First-principles data

## dissociation of adsorbed N₂O into adsorbed N₂ and O on O-precovered Mo(110) (10.7 O atoms per nm²), A = 1.12 nm²
harmonic transition-state theory on rev-vdW-DF2 results
remark: this method missed its lab check on clean surfaces' barriers; the layer has a lower arrangement that the search missed; the layer rearranges into a higher form than its reference, and a lower one may exist
log10 of the reverse rate constant in s⁻¹ at 300 °C, per site at unit coverages: -15.7
decadic logarithm of the reactive sticking coefficient at 300 °C in the absence of blocking by the layer: 0.0

## the reaction CoCl2* → CoCl* + Cl* on Co/Si-terminated CoSi(100) precovered with 13.7 Si per nm², 1.17 nm² cell
harmonic transition-state theory on r²SCAN+rVV10//rev-vdW-DF2 results
remark: the same calculation in rev-vdW-DF2 missed its lab check on clean surfaces' barriers; the surface itself rearranges; the layer rearranges into a higher form than its reference, and a lower one may exist; the saddle has no imaginary mode on a rigid slab; the slab's lower magnetic state isn't used
log10 of the reverse rate constant in s⁻¹ at 300 °C, per site at unit coverages: 3.9

## the reaction Cu(hfac)2* → Cu(CF3C(O)CC(CF3)O)(hfac)* + H* on Al/Cu-terminated θ-CuAl2(101), hfac: hexafluoroacetylacetonate
harmonic transition-state theory on r²SCAN+rVV10//rev-vdW-DF2 results
remark: the same calculation in rev-vdW-DF2 missed its lab check on barriers; the surface itself rearranges; the barrier may be far too high, as the path may not begin at the reactant's lowest pose; it probably has a faster way to split
log10 of the reverse rate constant in s⁻¹ at 300 °C, per site at unit coverages: 4.1
log10 of the reaction probability per gas-surface collision at 300 °C: 0.0

## dissociation step Mo(NH₃)(PF₃)(ad) → Mo(PF₃)(ad) + NH₃(ad) on β-Mo₂N(001) with mixed Mo/N termination
harmonic transition-state theory on rev-vdW-DF2 results
remark: this method missed its lab check on barriers; the program warned about an electronic state
log10 of the reverse rate constant in s⁻¹ at 300 °C, per site at unit coverages: 6.0

## the reaction Ru(CO)4* → Ru(CO)3* + CO* on Al/Ru-terminated RuAl(110)
harmonic transition-state theory on RPBE//rev-vdW-DF2 results
remark: the barrier may be far too high, as the path may not begin at the reactant's lowest pose; it probably has a faster way to split; the saddle is mainly another motion than the bond's breaking; further bonds break past the saddle
log10 of the reverse rate constant in s⁻¹ at 300 °C, per site at unit coverages: 10.8
log10 of the reaction probability per gas-surface collision at 300 °C: 0.0

## reaction Rh(Cp)* → Rh(cyclo[CCHCHCHCH])* + H* on Rh(100)
harmonic transition-state theory on RPBE//rev-vdW-DF2 results
remark: an adsorbate's ring lies on the surface, and has nearly left its metal
log10 of the reverse rate constant in s⁻¹ at 300 °C, per site at unit coverages: 5.4

## HCOOH* → HCO* + OH* on C₂H₅/Ru(101̄5) (C₂H₅ precoverage = 5.9 nm⁻²), A = 1.35 nm²
harmonic transition-state theory on optB88-vdW//rev-vdW-DF2 results
remark: the same calculation in rev-vdW-DF2 missed its lab check on clean surfaces' barriers; the layer rearranges into a higher form than its reference, and a lower one may exist; the layer rearranges into a lower form than its reference; the layer has a lower arrangement that the search missed; the barrier may be too high, as the path starts above the reactants' lowest state; the search may have missed a lower arrangement of the layer
log10 of the reverse rate constant in s⁻¹ at 300 °C, per site at unit coverages: 0.7

## CH₃CH₂CH₃* dissociation to CH₃CH₂CH₂* + H* at the (111) surface of platinum
harmonic transition-state theory on RPBE//rev-vdW-DF2 results
log10 of the reverse rate constant in s⁻¹ at 300 °C, per site at unit coverages: 6.6
log10 of the reaction probability per gas-surface collision at 300 °C: -12.7

## dissociation of adsorbed Al(CH₃)₂Cl into adsorbed Al(CH₃)₂ and Cl on Al/Ni-terminated NiAl(110) at a preadsorbed Ni coverage of 22.4 nm⁻², A = 0.94 nm²
harmonic transition-state theory on rev-vdW-DF2 results
remark: this method missed its lab check on clean surfaces' barriers; an adsorbed state may be short-lived; the surface itself rearranges; the layer rearranges into a lower form than its reference; the layer rearranges into a higher form than its reference, and a lower one may exist
log10 of the reverse rate constant in s⁻¹ at 300 °C, per site at unit coverages: 9.5

## reaction Ta(NH3)Cp(CO)2* → TaCp(CO)2* + NH3* on N-terminated ε-TaN(10-11)
harmonic transition-state theory on RPBE//rev-vdW-DF2 results
remark: a pose with a barely broken bond is lower; further bonds break past the saddle
log10 of the reverse rate constant in s⁻¹ at 300 °C, per site at unit coverages: 0.2

## reaction Al(EtCp)(CH3)2* → Al(CH3)2* + (EtCp)* on Al-terminated Ni2Al3(10-11)
harmonic transition-state theory on RPBE//rev-vdW-DF2 results
log10 of the reverse rate constant in s⁻¹ at 300 °C, per site at unit coverages: 4.5
log10 of the reaction probability per gas-surface collision at 300 °C: -5.8

## reaction NiCp2* → Ni(cyclo[CCHCHCHCH])(Cp)* + H* on Ni(111)
harmonic transition-state theory on optB88-vdW//rev-vdW-DF2 results
remark: the same calculation in rev-vdW-DF2 missed its lab check on barriers; an adsorbate's ring lies on the surface, and has nearly left its metal
log10 of the reverse rate constant in s⁻¹ at 300 °C, per site at unit coverages: -9.4

## surface step Si₃H₈* + Br* → SiH₃SiH₂SiH₂* + HBr* on the Si-terminated (112) surface of tetragonal WSi₂ with 6.4 pre-adsorbed Br per nm², A = 1.24 nm²
harmonic transition-state theory on r²SCAN+rVV10//rev-vdW-DF2 results
remark: the same calculation in rev-vdW-DF2 missed its lab check on clean surfaces' barriers; the surface itself rearranges; the layer rearranges into a lower form than its reference; the layer has a lower arrangement that the search missed; the barrier may be too high, as the path starts above the reactants' lowest state; the layer rearranges into a higher form than its reference, and a lower one may exist
log10 of the reverse rate constant in s⁻¹ at 300 °C, per site at unit coverages: 2.7

## the reaction HCOOH* → COOH* + H* on Ir(111) precovered with 1.9 (MeCp) per nm², 1.61 nm² cell
harmonic transition-state theory on RPBE//rev-vdW-DF2 results
log10 of the reverse rate constant in s⁻¹ at 300 °C, per site at unit coverages: 1.6

## reaction Si₃H₈* → SiH₃SiH₂SiH₂* + H* on Si-terminated NbSi₂(101̄2) precovered with 7.8 CH₃O per nm², A = 1.53 nm²
harmonic transition-state theory on r²SCAN+rVV10//rev-vdW-DF2 results
remark: the same calculation in rev-vdW-DF2 missed its lab check on clean surfaces' barriers; the surface itself rearranges; the layer rearranges into a higher form than its reference, and a lower one may exist; the barrier may be too high, as the path starts above the reactants' lowest state
log10 of the reverse rate constant in s⁻¹ at 300 °C, per site at unit coverages: -1.6

## decomposition SiI₃OCH(CH₃)₂* → CH₃CH(CH₃)O* + SiI₃* on Si/Ti-terminated C54-structured TiSi₂(131) (axes a < b < c)
harmonic transition-state theory on RPBE//rev-vdW-DF2 results
remark: it probably has a faster way to split
log10 of the reverse rate constant in s⁻¹ at 300 °C, per site at unit coverages: -2.5
log10 of the reaction probability per gas-surface collision at 300 °C: -1.2

## dissociation of adsorbed SiH₂I₂ into adsorbed SiHI₂ and H on PF₃-precovered Ni/Si-terminated NiSi(111) (2.6 PF₃/nm²), A = 1.16 nm²
harmonic transition-state theory on rev-vdW-DF2 results
remark: this method missed its lab check on clean surfaces' barriers; an adsorbed state may be short-lived; the barrier may be too high, as the path starts above the reactants' lowest state; the layer rearranges into a higher form than its reference, and a lower one may exist
log10 of the reverse rate constant in s⁻¹ at 300 °C, per site at unit coverages: -5.2

## the reaction SiH3Cl* → SiH2Cl* + H* on Si-terminated tetragonal MoSi2(112) precovered with 5.6 I per nm², 1.24 nm² cell
harmonic transition-state theory on optB88-vdW//rev-vdW-DF2 results
remark: the same calculation in rev-vdW-DF2 missed its lab check on clean surfaces' barriers; the surface itself rearranges; the layer rearranges into a higher form than its reference, and a lower one may exist; an adsorbed state may be short-lived; the search may have missed a lower arrangement of the layer
log10 of the reverse rate constant in s⁻¹ at 300 °C, per site at unit coverages: 4.0

## Hf(NH₃)Br₂* → Hf(NH₃)Br* + Br* on Hf/N-terminated HfN(100)
harmonic transition-state theory on optB88-vdW//rev-vdW-DF2 results
remark: the same calculation in rev-vdW-DF2 missed its lab check on barriers; a lower minimum than the products' lies just after the saddle
log10 of the reverse rate constant in s⁻¹ at 300 °C, per site at unit coverages: 11.7

## cleavage of tmeda* into CH₃N(CH₂)CH₂CH₂N(CH₃)CH₃* and H* over Co/Si-terminated CoSi₂(110), tmeda: tetramethylethylenediamine
harmonic transition-state theory on RPBE//rev-vdW-DF2 results
log10 of the reverse rate constant in s⁻¹ at 300 °C, per site at unit coverages: 8.6
log10 of the reaction probability per gas-surface collision at 300 °C: -14.5

## the reaction SiN(CH3)2* → N(CH3)2* + Si* on Ru/Si-terminated CsCl-type RuSi(110) precovered with 6.2 C per nm², 0.97 nm² cell
harmonic transition-state theory on optB88-vdW//rev-vdW-DF2 results
remark: the same calculation in rev-vdW-DF2 missed its lab check on clean surfaces' barriers; the surface itself rearranges; the saddle has no imaginary mode on a rigid slab; the layer rearranges into a higher form than its reference, and a lower one may exist; may include a further rebuilding of the surface; the barrier may be too low, as DFT didn't follow the whole path; the saddle is mainly another motion than the bond's breaking
log10 of the reverse rate constant in s⁻¹ at 300 °C, per site at unit coverages: -2.0